rhombohedral Ca$_{4}$Te$_{3}$ in R$\bar{3}$m, rhombohedral by r2SCAN+rVV10 → (ρλ)_max (worst transport axis) 411 ×10⁻¹⁶ Ω m²
monoclinic PdGa$_{3}$Sn in P2$_{1}$/m, monoclinic by r²SCAN → (ρλ)_max (worst transport axis) 19.6 ×10⁻¹⁶ Ω m²
orthorhombic Sc$_{6}$Zn$_{2}$Al in Immm, orthorhombic by r²SCAN → (ρλ)_max (worst transport axis) 43.2 ×10⁻¹⁶ Ω m²
monoclinic Rb$_{4}$K$_{3}$F$_{8}$ in C2/m, monoclinic by r²SCAN → (ρλ)_max (worst transport axis) 121 ×10⁻¹⁶ Ω m², degree of transport spin polarisation -98 %
orthorhombic La$_{5}$PdAg$_{2}$ in Pbam, orthorhombic by r²SCAN → (ρλ)_max (worst transport axis) 33.5 ×10⁻¹⁶ Ω m²
monoclinic Hf$_{2}$Al$_{6}$Ge in C2/m, monoclinic by r²SCAN → (ρλ)_max (worst transport axis) 20.0 ×10⁻¹⁶ Ω m²
B33 ZrNi in Cmcm by r²SCAN → (ρλ)_max (worst transport axis) 20.0 ×10⁻¹⁶ Ω m²
orthorhombic CeNiAl$_{4}$ in Cmcm, orthorhombic by r²SCAN → (ρλ)_max (worst transport axis) 32.5 ×10⁻¹⁶ Ω m²
orthorhombic La$_{2}$NiC$_{4}$ in Ibam, orthorhombic by r²SCAN → (ρλ)_max (worst transport axis) 41.8 ×10⁻¹⁶ Ω m²
orthorhombic RhTaO$_{4}$ in Cmmm, orthorhombic by r²SCAN → (ρλ)_max (worst transport axis) 750 ×10⁻¹⁶ Ω m²
monoclinic Ru$_{2}$SbTe$_{3}$ in Pm, monoclinic by r²SCAN → (ρλ)_max (worst transport axis) 79.6 ×10⁻¹⁶ Ω m²
Ti2CuGa in P4/mmm by r²SCAN → (ρλ)_max (worst transport axis) 22.4 ×10⁻¹⁶ Ω m²